interstitial H2O (molecular or as 2 OH) in a-In-Ga-Zn-O with In:Ga:Zn = 5:1:3, averaged over sites bordering voids / DD-PBE0 (remark: a learned potential made the glass; not checked against measurements, and a related check on crystals missed) / relative energy of the two-OH form (intact molecule taken as zero) -0.91 eV
IrH* + H* → Ir* + H2* on Ir(111) / r2SCAN+rVV10//rev-vdW-DF2 (remark: the same calculation in rev-vdW-DF2 missed its lab check; probably too high; no saddle, and the path may rise further; the top lies below the separated reactants or products) / energy of the highest point on the proposed path relative to the reactants adsorbed separately 1.23 eV
wz-AlN with a cation-site In concentration of 41.7%, unstressed single-domain crystal, disorder represented by a single Al28In20N48 quasirandom cell / LDA (remark: not checked against measurements) / C11 307 GPa / C12 129 GPa / C13 107 GPa / C33 320 GPa / C44 79 GPa
clean Si(001)-2×1, with one As atom just under the site, reaction SiH2Cl2(g) → SiHCl2* + H* (dissociative adsorption) at the two atoms of one dimer (bare Si and bare Si), 2.36 nm² cell / transition-state theory on r2SCAN+rVV10 (remark: this method missed its lab check on barriers) / log10 of the surface reaction rate constant in s⁻¹, starting from the adsorbed state, at 800 °C 10.9 / log10 of the surface reaction rate constant in s⁻¹, starting from the adsorbed state, at 1000 °C 11.1
hydroxylated (101) face of α-cristobalite SiO2 with 4.9 OH nm⁻² present as single silanols, band of the torsion of OH bonded to Si (2 modes per cell) at the reacting site after the step O-H* + Hf(OMe)4 → O-Hf(OMe)3* + MeOH, cell covering 1.6 square nanometres / PBEsol (remark: not checked against measurements; the product may have lower forms) / infrared band strength per cell for out-of-plane polarisation 27 km/mol
amorphous Si2N2O with 1.7 NH2/nm², 3.4 OH/nm² and 3.4 NH/nm², band of the antisymmetric Si-N stretch of NH bonded to two Si (mixed with the Si-O stretch of OH bonded to Si; 2 modes per cell), cell covering 1.2 square nanometres / r2SCAN+rVV10 (remark: not checked against measurements; one small patch, and a learned potential made the glass) / infrared band strength per cell for out-of-plane polarisation 57 km/mol
amorphous HfO2 surface bearing 6.7 OH groups per nm², H2O adsorbed on a full inhibitor layer of (diethylamino)trimethylsilane (bound by SiMe3(NEt2) + H* → SiC3H9* + C4H11N; 2.5 per nm²), cell footprint 1.19 nm² / transition-state theory on optB88-vdW//r2SCAN+rVV10 (remark: r2SCAN+rVV10 missed its lab check on layers' densities and losses; one patch of a glass that a learned potential made) / molecular desorption activation energy from the local Arrhenius slope at 250 °C 0.71 eV / lg(k_des/s⁻¹), molecular desorption, T = 150 °C 7.4 / lg(k_des/s⁻¹), molecular desorption, T = 250 °C 9.1 / lg(k_des/s⁻¹), molecular desorption, T = 350 °C 10.2 / lg(k_des/s⁻¹), molecular desorption, T = 450 °C 10.9
D024 Pd3Zr, crystal structure from r2SCAN / r²SCAN / ballistic-limit conductance per cross-sectional area, current crossing the (0001) plane 0.285 ×10¹⁵ S/m² / ballistic-limit conductance per cross-sectional area, current crossing the (10-10) plane 0.201 ×10¹⁵ S/m² / ballistic-limit conductance per cross-sectional area, current crossing the (11-20) plane 0.198 ×10¹⁵ S/m² / ballistic-limit conductance per cross-sectional area, current crossing the (10-11) plane 0.211 ×10¹⁵ S/m²
aqueous conversion of [HfF(OH)2(H2O)4]⁺ (pentagonal bipyramidal, singlet) to [HfF(OH)2(H2O)3]⁺ (octahedral, singlet), liquid water as the balancing species / PBE0-D3(BJ)/SMD//B3LYP-D4 with no outer waters (remark: not checked against measurements) / standard Gibbs energy difference (products − reactants) at 25 °C -17.3 kJ/mol
F⁻ coordination to aqueous [ZrF2(H2O)6]²⁺ forming [ZrF3(H2O)5]⁺ and releasing H2O / r2SCAN-D4/SMD//B3LYP-D4 with 12 explicit outer waters (remark: the same calculation in ωB97M-V/SMD missed its lab check; the method's mean absolute error on like measurements is 1.9 log units) / log K for binding at 25 °C 2.4
N2H4* on Ru(0001) at an EtCp precoverage of 1.9 nm⁻², 1.59 nm² of surface per periodic cell / RPBE//rev-vdW-DF2 (remark: the same calculation in rev-vdW-DF2 missed its lab check on clean surfaces; the clean surface's cell may differ in width) / E_ads − E_ads(clean surface), positive if weaker 0.93 eV
gas-phase dissociation SiH2(SMe) → SiH2 + SMe / B2GP-PLYP-D3(BJ)//ωB97X-D3(BJ) (remark: not checked against measurements) / bond dissociation energy at 0 K 2.76 eV
SiF2N(CH3)2 adsorbed on Si-terminated tetragonal MoSi2(112) / rev-vdW-DF2 (remark: this method missed its lab check) / ΔEf (references: CH4(g), NH3(g), SiH4(g), HF(g), H2(g)) -2.75 eV
GaN (gallium nitride), substitutional iron impurity at the gallium site, charge 0, spin 5/2, about C3v symmetry, nucleus: Fe with 4 N at 1.96 to 1.97 Å, part of the defect and with the most spin / HSE06 (remark: transition-metal guests' couplings missed their lab check; the orbital term is left out, and may be large) / ⁵⁷Fe principal HFCC (least of the three by magnitude) -15.4 MHz / ⁵⁷Fe hyperfine coupling constant A2 (principal values A1, A2, A3 in order of magnitude) -15.5 MHz / largest-magnitude principal value of the ⁵⁷Fe hyperfine tensor -15.5 MHz / core-polarization contribution to the ⁵⁷Fe isotropic hyperfine coupling constant -27.3 MHz
gaseous AsHBr, name: bromohydridoarsenic / ωB97X-D3(BJ) / zero-point energy correction 0.206 eV
F at a subsurface interstitial site of the Al/Sc-terminated Al3Sc(111) surface, most stable subsurface site at depths of 2.15 to 4.3 Å, 1.1 F per nm² / rev-vdW-DF2 / frozen-host frequency of the lowest-lying of the three vibrational modes of the fluorine atom 189 cm^-1 / middle of the three vibrational frequencies of F (host atoms fixed) 244 cm^-1 / F vibrational frequency (highest of three modes, frozen lattice) 282 cm^-1
amorphous SiOCN network in which 11% of the atoms are hydrogen (simulation cell Si40O40N18C10H14), reaction Si-N + H2O → Si-OH + H-N of one molecule with one Si-N bond, one representative 1.76 Å bond, attacked Si coordinated by 2 O and 2 N, leaving N by 3 Si at 119° and 124° to that bond / r2SCAN on r2SCAN+rVV10 geometries (remark: barely checked against measurements; the glass is a bond-switching model; probably about 0.2 eV too low, to judge by coupled cluster on molecules) / reaction barrier measured from the molecule's most stable state beside the bond 2.05 eV
an O vacancy in amorphous InGaZnO4 of low density (4.75 g/cm³) / r2SCAN + transition-state theory (remark: a learned potential made the glass; not checked against measurements) / standard deviation across samples of the Arrhenius activation energy of defect diffusion, charge state +2, 100 to 400 °C 0.23 eV
c-boron nitride, substitutional phosphorus impurity at the nitrogen site / r2SCAN with HSE06 band edges (remark: such peaks were too low in GaN) / peak photon energy emitted if electron capture by the +1 charge state is radiative 4.64 eV
single cobalt atom on the (111) face of aluminum / transition-state theory on RPBE with r2SCAN+rVV10's prefactor (remark: the same calculation in r2SCAN+rVV10 missed its lab check on barriers; functionals disagree on its spin; only a scale, as the barrier is under 3 kT) / k_hop per path along the easiest direction (T = 400 °C) 2.3e+11 s⁻¹
beta-silicon nitride, complex of the nitrogen vacancy and a substitutional aluminum impurity at the silicon site, charge +1, spin 1/2, on the N site with 3 Si at a mean 1.73 Å, about Cs symmetry, nucleus: N with 3 Si at 1.69 to 1.76 Å, 1.69 Å from the atom with the most spin, mean of 2 alike, the higher in isotropic coupling's size of 2 such / DD-PBE0 on HSE06 geometries (remark: this charge is never the stable one) / isotropic part of the nitrogen-14 hyperfine tensor 6.13 MHz / ¹⁴N anisotropic hyperfine constant b (A∥ = a + 2b) 1.69 MHz / quadrupolar coupling constant CQ for nitrogen-14 -2.25 MHz / N↑ − N↓ in the atom's Voronoi cell 0.031 electrons
Sc-substituted AlN in the layered hexagonal phase, kept flat, with Sc at 16.7% cation-site occupancy, zero stress, one Al40Sc8N48 special quasirandom structure (SQS) / r²SCAN (remark: not checked against measurements) / energy referenced to the wurtzite polymorph 153.3 meV per formula unit
cubic Al3Zr (zirconium trialuminide) (space group No. 221), randomly distributed Al_Zr substitutional defects, 5.8 defects per 100 lattice sites, i.e. 23% of the Zr sublattice / r2SCAN on PBEsol geometries / approx. Zr share of PDOS(EF) 61 % / approx. Al share of PDOS(EF) 39 %
organosilicate glass (SiCOH) with two methyl groups to three Si (modelled as Si27C18O45H54), reaction Si-O + H2 → Si-H + H-O of one molecule with one Si-O bond, at one 1.63 Å bond picked for a low product, with the attacked Si bonded to 3 O and 1 C, and the leaving O to 2 Si at an angle of 140° to the bond / r2SCAN on r2SCAN+rVV10 geometries (remark: not checked against measurements; the glass is a bond-switching model) / reactant complex energy with respect to the isolated molecule and the empty glass -0.03 eV
O-vacancy defect in a-In-Ga-Zn-O of metal composition In:Ga:Zn = 3:1:2 (atomic), simulation cell of 168 atoms, sample ID 4 / HSE06 (remark: a learned potential made the glass; not checked against measurements; the RPA puts such levels lower in energy; corrected for the glass's own relaxation) / +2/0 transition level depth below the conduction band edge, from the global-minimum site of each charge state -0.28 eV
gas-phase ion-pair formation e⁻ + SiF3(StBu) → SiF2(StBu)⁺ + F⁻ + e⁻ / B2GP-PLYP-D3(BJ)//ωB97X-D3(BJ) (remark: not checked against measurements) / thermochemical threshold at 0 K 10.55 eV
Ti adsorbed on Al-terminated NiAl(100) (CsCl structure, one adatom per cell), surface cell area 131 Å² / LAK + Boltzmann transport (remark: the same calculation in r2SCAN missed its lab check on pure metals) / fraction of drift momentum lost in surface scattering, 1 - p (0 if specular) 0.341 / resistivity increase due to surface scattering times film thickness, per surface, for thick films 3.85 μΩ cm nm / diffuse-scattering cross-section of a single defect 41.9 Å² / rise in ρd above the clean-surface value, normalised to one defect per nm² 4.73 μΩ cm nm
*AlH(CH3)F → *AlHF + *CH3 on the Al-terminated (100) facet of RuAl / harmonic transition-state theory on r2SCAN+rVV10//rev-vdW-DF2 (remark: the same calculation in rev-vdW-DF2 missed its lab check on barriers) / log10(kf/s⁻¹) at 200 °C -3.9 / log10(kf/s⁻¹) at 300 °C -1.0 / log10(kf/s⁻¹) at 400 °C 1.1 / log10 of the reverse reaction rate per site in s⁻¹ at unit coverages and 300 °C 6.7 / log10 of the reactive sticking coefficient at 300 °C 0.0
amorphous Al2O3 on an amorphous In3GaZn2O8 substrate, Al atom (bonded to 4 O at 1.74 to 1.82 Å; 4.8 Å from the defect's centre; 0.3 Å into the amorphous In3GaZn2O8 from the interface) at an O vacancy with added NH (charge +3; spin moment 1 μB; 1.0 Å into the amorphous In3GaZn2O8 from the interface) in a stack / r2SCAN ΔSCF on HSE06 geometries (remark: atoms' shifts narrowly missed their lab check; one small model of the interface; the mean of any spin-split line; includes a wider rearrangement of the stack; atoms move off their sites; the frozen core made Al's shifts 12% off in test molecules; includes this model's interface dipole) / Al 2p binding energy shift relative to the average inside the defect-free amorphous Al2O3 0.14 eV
polar Pca2₁ HfO2 containing Ca on 3.12% of cation sites together with compensating O-site vacancies on 1.56% of O sites, (111) layer under equibiaxial strain of 0%, one Hf31CaO63 special quasi-random cell, domain-wall-free switching through Pbcm with oxygen displaced across the cation layers / r²SCAN (remark: the same calculation in r2SCAN+rVV10 missed its lab check; real films switch at far lower fields) / theoretical intrinsic coercivity from the steepest slope of the polarization-reversal path, forward 20.0 MV/cm / intrinsic coercive field from max. dE/dP along the path, backward switching 19.2 MV/cm
wz-Al0.75Sc0.25N with a cation-site Y concentration of 2.08%, zero stress, one Al35Sc12YN48 special quasirandom structure (SQS) / PBEsol (remark: the same calculation in r2SCAN+rVV10 missed its lab check) / piezoelectric coupling coefficient kt^2 17.8 %
gaseous Ga(OEt), name: ethoxogallium / ωB97M-V//ωB97X-D3(BJ) / oxygen 2p content of the orbital vacated by vertical electron removal 44 % / gallium 4s content of the orbital vacated by vertical electron removal 30 % / gallium 4p content of the orbital vacated by vertical electron removal 11 % / carbon 2p content of the orbital vacated by vertical electron removal 8 % / hole-orbital RMS radius (vertical ionisation) 1.9 Å